## ZrSe (I41md)
r2SCAN results
atomic volume: 20 A^3/atom